crystal & symmetry & system & method & remark & result \\
\hline
ThIr2Si2 & P4/nmm & (112) surface, ending in IrSi over Th2Ir2Si2 & r2SCAN meta-GGA & - & outer atoms move out from slab middle (Si) -0.06 Å; outer atoms move out from slab middle (Ir) -0.15 Å \\
tetragonal CuGa3P2Se2 (001) & P-4m2, tetragonal & outermost layer a half layer of Cu, subsurface Se & r2SCAN meta-GGA & - & outer atoms move out from slab middle (Cu) -1.13 Å \\
orthorhombic CsTaB2O6 (100) & Pmn21, orthorhombic & outermost layer O, subsurface O and B & r2SCAN meta-GGA & - & outer atoms move out from slab middle (O) -0.10 Å \\
rhombohedral Ca3Pd2 (11-26) & R-3, rhombohedral & outermost layer Ca (out of Ca3Pd), subsurface Ca2Pd (out of Ca3Pd) and Ca3Pd4 & r2SCAN meta-GGA & - & outer atoms move out from slab middle (Ca) -0.21 Å \\
Sc3P & Pnma & (010) surface, ending in Sc over ScP & r2SCAN meta-GGA & - & outer atoms move out from slab middle (Sc) -0.16 Å \\
orthorhombic CaGa (110) & Cmcm, orthorhombic & outermost layer Ca, subsurface Ga & r2SCAN meta-GGA & - & outer atoms move out from slab middle (Ca) -0.07 Å \\
triclinic Ga(SO4)F (001) & P-1, triclinic & outermost layer a half layer of Ga, subsurface O & r2SCAN meta-GGA & - & outer atoms move out from slab middle (Ga) -1.57 Å \\
triclinic C20H12Cd3N14S6 (001) & P-1, triclinic & outermost layer S (out of NS), subsurface 2 H (out of H2N), C, 2 C, N (out of H2N), CN, H, N (out of NS) and Cd & r2SCAN+rVV10 & - & outer atoms move out from slab middle (S) -2.58 Å \\
tetragonal MgHgCd2Se4 (101) & I-42m, tetragonal & outermost layer a half layer of Hg, subsurface Se & r2SCAN+rVV10 & - & outer atoms move out from slab middle (Hg) -1.20 Å \\
rhombohedral CaSc3Rh4 (0001) & R-3m, rhombohedral & outermost layer a half layer of Ca, subsurface Rh & r2SCAN meta-GGA & - & outer atoms move out from slab middle (Ca) 0.16 Å \\
monoclinic La(SO4)Cl (010) & P21/c, monoclinic & outermost layer O (out of SO2), subsurface Cl, SO (out of SO2), O, O, La, La, O, O and SO2 & r2SCAN meta-GGA & - & outer atoms move out from slab middle (O) -0.04 Å \\
hexagonal SrAgP (0001) & P63/mmc, hexagonal & outermost layer a half layer of Sr, subsurface AgP & r2SCAN meta-GGA & The ionisation energy lies outside the usual range, so it may be wrong & outer atoms move out from slab middle (Sr) -0.39 Å \\
PtIn6Ga2O8 & Fm-3m & (331) surface, ending in In2O (out of In3GaO) over half a plane of O, 2 O, InGa (out of In3GaO) and Pt & r2SCAN meta-GGA & - & outer atoms move out from slab middle (In) -0.25 Å; outer atoms move out from slab middle (O) -0.06 Å \\
triclinic MgV4O10 (001) & P-1, triclinic & outermost layer a half layer of Mg, subsurface O & r2SCAN+U & - & outer atoms move out from slab middle (Mg) -0.59 Å \\
rhombohedral NiRuF6 (0001) & R-3, rhombohedral & outermost layer a half layer of Ni, subsurface 3 F & r2SCAN+U & - & outer atoms move out from slab middle (Ni) -2.17 Å \\
tetragonal LaOF (101) & - & outermost layer OF, subsurface La & r2SCAN meta-GGA & - & outer atoms move out from slab middle (O) -0.09 Å; outer atoms move out from slab middle (F) -0.09 Å \\